We ran optB88-vdW//rev-vdW-DF2 on molybdenum adatoms on the (111) face of molybdenum (A = 1.2 nm²) (remark: not checked against measurements; lies above a mixture of thinner and denser layers in rev-vdW-DF2) and found that its integral formation energy per adsorbate at 3.3 nm⁻², Mo(s) reference is 0.13 eV, its integral formation energy per adsorbate at 7.5 nm⁻², Mo(s) reference is 0.05 eV, its integral formation energy per adsorbate at 9.2 nm⁻², Mo(s) reference is 0.13 eV, its integral formation energy per adsorbate at 11.6 nm⁻², Mo(s) reference is 0.03 eV and its integral formation energy per adsorbate at 13.3 nm⁻², Mo(s) reference is 0.05 eV. When the Cu impurity on the (0001) surface of Ru in No. 194 (A step (close-packed, square microfacet) of the unreconstructed stepped (01-19) surface, 10.5 Å mean terrace width, A/B steps alternating, 1 Cu every 8.1 Å along the step, referenced to substitutional Cu on a mid-terrace Ru site in the top layer) is calculated with RPBE on rescaled PBEsol geometries (remark: not checked against measurements), the E$_{site}$ (solute replacing Ru at the step edge) is -0.35 eV, the E$_{site}$ (solute replacing top-layer Ru at the step foot) is 0.30 eV, the E$_{site}$ (solute adatom attached to the step, μ_Ru = E$_{bulk}$ per atom) is -0.27 eV and the site energy as a terrace adatom (extra Ru atom referenced to the bulk) is 0.43 eV. When an O atom (of a hydroxyl; neighbours Zn at 1.91 Å (which has 4 O), Ga at 1.98 Å (5 O), Zn at 2.46 Å (5 O); H at 0.995 Å; 1.0 Å from the defect) at interstitial H (charge -1; as a hydroxyl; nearest metals Zn at 2.3 Å, Zn at 2.4 Å, Ga at 2.7 Å, Zn at 2.7 Å and Ga at 2.7 Å) in non-crystalline In–Ga–Zn oxide with [In]:[Ga]:[Zn] = 2:2:1 is calculated with HSE06 on r2SCAN geometries (remark: such values missed their lab check; a learned potential made the glass; the structure isn't a minimum in HSE06; metals trap two of the electrons, and in HSE06 such forms are almost never as stable as charge +1; the sign means little, as η is near 1), the ¹⁷O C_Q is 5.15 MHz and the quadrupolar asymmetry parameter η$_Q$ is 0.88. When the reaction Mo(HI)(NH)* → Mo(NH)* + HI* on Mo/N-terminated β-Mo2N(001) is calculated with r2SCAN+rVV10//rev-vdW-DF2 (remark: this method puts whole depositions too far uphill; the program warned about an electronic state), the reaction energy at infinite separation of the adsorbed species is 0.26 eV. When CF3C2H4SH adsorbed on a-HfO$_2$ with a surface OH coverage of 6.7 per nm² (supercell area of 1.19 nm²) is calculated with r2SCAN+rVV10 (remark: one patch of a glass that a learned potential made), the shortest S–Hf distance between the molecule and the surface (S in the molecule, Hf in the surface) is 2.83 angstrom, the shortest F–Hf distance between the molecule and the surface (F in the molecule, Hf in the surface) is 2.64 angstrom, the shortest H–O distance between the molecule and the surface (H in the molecule, O in the surface) is 1.94 angstrom and the total Bader charge of the adsorbed molecule is -0.01 e. When a free-standing (-111) film of 8 cation layers cut from monoclinic (P21/c) ZrO2 (with 4 H2O taken up on each face per 44 Å² cell) is calculated with r2SCAN+rVV10 (remark: not checked against measurements; some molecules are loosely bound and turn easily; sensitive to the arrangement of H), the cation Bader charge averaged over cation layer 1 (layer 1 at the face with the higher vacuum level) is 2.68 e, the cation Bader charge averaged over cation layer 2 (layer 1 at the face with the higher vacuum level) is 2.68 e, the cation Bader charge averaged over cation layer 3 (layer 1 at the face with the higher vacuum level) is 2.68 e, the cation Bader charge averaged over cation layer 4 (layer 1 at the face with the higher vacuum level) is 2.68 e, the cation Bader charge averaged over cation layer 5 (layer 1 at the face with the higher vacuum level) is 2.68 e and the cation Bader charge averaged over cation layer 6 (layer 1 at the face with the higher vacuum level) is 2.68 e. We ran ωB97M-V//ωB97X-D3(BJ) on the pre-reaction complex of the gas-phase protolysis HfCl$_4$ + CH$_3$OH → Hf(CH$_3$O)Cl$_3$ + HCl (singlet state) (remark: not checked against measurements) and found that its relative enthalpy at 298 K (vs. separated reactants) is -83.3 kJ mol⁻¹. We ran r2SCAN on As substituting for Si at the Σ5 (210)[001] symmetric tilt grain boundary in diamond-cubic Si (substituting for Si 0.8 Å from the boundary plane, charge +1, one solute atom per 0.99 nm²) (remark: not checked against measurements; no finite-size charge correction) and found that its dopant or impurity segregation energy, bulk Si substitutional site as zero (negative if trapped) is -0.14 eV. When bcc W(100) under a thin melt-quenched Ta layer (layer of 30 atoms per nm², mean of 2 samples, 161 Å² surface cell) is calculated with r2SCAN (remark: not checked against measurements; a learned potential made the layer; the bare face reconstructs in this cell; so thin a layer can crystallize, which makes the result depend on the cell; the samples are probably one ordered structure), the share of surface-reflected electrons that conserve k∥ is 1 and the fraction of electrons undergoing interband reflection is 0.33. We ran B2GP-PLYP-D3(BJ)//ωB97X-D3(BJ) on the dissociation of CHF$_2$CHF into CHF$_2$CH and F in the gas phase (parent molecule: 1,2,2-trifluoroethyl radical) (remark: not checked against measurements) and found that its D_0 is 5.13 eV. We ran optB88-vdW//rev-vdW-DF2 on Ta(CH$_3$O)$_4$ on N-terminated ε-TaN(10-11) (remark: the same calculation in rev-vdW-DF2 missed its lab check) and found that its energy of formation from Ta(s), CH$_4$(g), H$_2$O(g) and H$_2$(g) is -3.37 eV. We ran HSE06 on an O vacancy with added S near the interface of amorphous Al2O3 on amorphous InGaZnO4 (1.2 Å into the amorphous Al2O3 from interface 1) (remark: one site in one model; a metastable level; the glass itself may hold the carrier; this method missed its lab check) and found that its (+1/0) charge transition level above the VBM of amorphous InGaZnO$_4$ is 0.81 eV. When an ordered monolayer of the phosphonic acid C6H7O3P (R-PO(OH)2 → RPO3H* + ½ H2, R = phenyl) on bare Cu(100) (4.51 molecules per nm², 2 per cell) is calculated with rev-vdW-DF2 (remark: this kind of calculation missed its lab check; such changes were mostly too negative), the work function shift ΔΦ on coating is -1.77 eV. When an O atom (bonded to 3 In; 1.88 Å from the defect) at interstitial H (charge -1; as a hydroxyl; nearest metals In at 2.5 Å, Zn at 2.6 Å, Ga at 2.6 Å, In at 2.6 Å and In at 3.0 Å) in non-crystalline In–Ga–Zn oxide with [In]:[Ga]:[Zn] = 2:1:1 is calculated with r2SCAN (remark: such values missed their lab check; a learned potential made the glass; it may ionize in a larger cell; metals trap two of the electrons, and in HSE06 such forms are almost never as stable as charge +1; includes a lasting rearrangement of the glass), the ¹⁷O C_Q is 4.74 MHz and the quadrupolar asymmetry parameter η$_Q$ is 0.23. When an In atom (bonded to 6 O; 3.36 Å from the defect) at interstitial H (charge -1; as H on metal; nearest metals In at 1.8 Å, In at 2.0 Å, In at 2.2 Å, In at 3.0 Å and In at 3.4 Å) in In$_2$O$_3$ in the amorphous state is calculated with LAK on r2SCAN geometries (remark: such values missed their lab check, which had only other elements; a learned potential made the glass; usually not the lowest form at this charge; includes a lasting rearrangement of the glass), the nuclear quadrupole interaction constant C_Q(¹¹⁵In) is -199 MHz. We ran ωB97M-V//r2SCAN+rVV10 on OH adsorbed on a free-standing hexagonal BN monolayer (non-dissociative adsorption, θ = 0.74 nm⁻²) (remark: not checked against measurements) and found that its adsorbate binding energy E$_b$ (more negative = stronger binding) is -0.11 eV.